- Hf3ZrN4 [P63/mmc]: r2SCAN density ρ 12.08 g/cm^3, atomization energy per atom 7.41 eV atom⁻¹, density of states at the Fermi level 0.21 per eV per atom
- monoclinic Ti4ON [P2/m]: r2SCAN density ρ 5.03 g/cm^3, signed distance to the hull of all other phases (positive above) 16 meV/atom, atomization energy per atom 6.10 eV atom⁻¹, density of states at the Fermi level 0.45 per eV per atom
- trigonal Ba2Pt3 [P-3m1]: r2SCAN density ρ 8.27 g/cm^3, signed distance to the hull of all other phases (positive above) 255 meV/atom, atomization energy per atom 4.87 eV atom⁻¹, density of states at the Fermi level 0.46 per eV per atom
- Fe4AlGe [P3m1]: r2SCAN density ρ 7.29 g/cm^3, signed distance to the hull of all other phases (positive above) 100 meV/atom, atomization energy per atom 4.40 eV atom⁻¹, density of states at the Fermi level 0.84 per eV per atom
- tetragonal MgZrBi [P4/nmm]: r2SCAN density ρ 7.50 g/cm^3, signed distance to the hull of all other phases (positive above) 230 meV/atom, atomization energy per atom 3.44 eV atom⁻¹, density of states at the Fermi level 0.56 per eV per atom
- orthorhombic CrMnB2 [Amm2]: r2SCAN density ρ 6.37 g/cm^3, signed distance to the hull of all other phases (positive above) 11 meV/atom, atomization energy per atom 5.21 eV atom⁻¹, density of states at the Fermi level 0.30 per eV per atom
- monoclinic ScAl7N8 [Cm]: r2SCAN density ρ 3.30 g/cm^3, signed distance to the hull of all other phases (positive above) 84 meV/atom, atomization energy per atom 5.83 eV atom⁻¹
- triclinic ScMoO4 [P-1], without spin polarization: r2SCAN density ρ 4.95 g/cm^3, atomization energy per atom 6.30 eV atom⁻¹